DFT results

Calculations on Ga4Ir3Ru (I4/mmm) with r²SCAN yield a distance between the nearest iridium and gallium atoms of 2.59 Å and a distance between the nearest ruthenium and gallium atoms of 2.59 Å. With r2SCAN+rVV10, we obtain for Cs2F2I4Ti (C2/m) a distance between the nearest titanium and fluorine atoms of 1.83 Å, a distance between the nearest titanium and iodine atoms of 2.78 Å and a distance between the nearest cesium and fluorine atoms of 3.15 Å. Calculations on AsPtSe4 (C2/m) with r2SCAN+rVV10 yield a distance between the nearest platinum and selenium atoms of 2.51 Å and a distance between the nearest arsenic and selenium atoms of 2.60 Å. Calculations on Br6RbTl3 (P21/c) with r2SCAN+rVV10 yield a distance between the nearest thallium and bromine atoms of 2.75 Å and a distance between the nearest rubidium and bromine atoms of 3.32 Å. With r²SCAN, we obtain for Au2NiPd8 (P-1) a distance between nearest palladium atoms of 2.69 Å, a distance between the nearest nickel and palladium atoms of 2.70 Å and a distance between the nearest palladium and gold atoms of 2.75 Å. Calculations on Rb2InNp3O12 (C2/m) with r2SCAN+U yield a distance between the nearest neptunium and oxygen atoms of 1.92 Å, a distance between the nearest indium and oxygen atoms of 2.14 Å and a distance between the nearest rubidium and oxygen atoms of 3.19 Å. With r²SCAN, we obtain for Ta6W (C2/m) a distance between the nearest tantalum and tungsten atoms of 2.78 Å and a distance between nearest tantalum atoms of 2.82 Å. With r²SCAN, we obtain for Mg5Pt (P-62m) a distance between nearest magnesium atoms of 2.82 Å and a distance between the nearest magnesium and platinum atoms of 2.88 Å. With r²SCAN, we obtain for LiMgIrH6 (P-43m) a distance between the nearest iridium and hydrogen atoms of 1.65 Å, a distance between the nearest magnesium and hydrogen atoms of 2.33 Å and a distance between the nearest lithium and hydrogen atoms of 2.34 Å. With r²SCAN, we obtain for AuMoV14 (P4/mmm) a distance between nearest vanadium atoms of 2.53 Å, a distance between the nearest vanadium and molybdenum atoms of 2.60 Å and a distance between the nearest vanadium and gold atoms of 2.69 Å. With r2SCAN+U, we obtain for RbRa2Ni2F9 (R3m) a distance between the nearest nickel and fluorine atoms of 1.96 Å, a distance between the nearest radium and fluorine atoms of 2.77 Å and a distance between the nearest rubidium and fluorine atoms of 2.91 Å. With r²SCAN, we obtain for Ti5SnSi2 (I4/mcm) a distance between nearest silicon atoms of 2.46 Å, a distance between the nearest titanium and silicon atoms of 2.58 Å and a distance between the nearest titanium and tin atoms of 2.81 Å.